Calculated properties

Crystal & Method & Remark & Standard deviation over samples of the transition level (+1/-1, between each charge's most stable site) [eV] \\
\hline
interstitial H in amorphous InGaZnO4 of low density (5.24 g/cm³) & HSE06 & a learned potential made the glass; not checked against measurements; the RPA puts such levels lower in energy; some of its traps are shallow in r2SCAN, and may ionise in a larger cell & 0.19 \\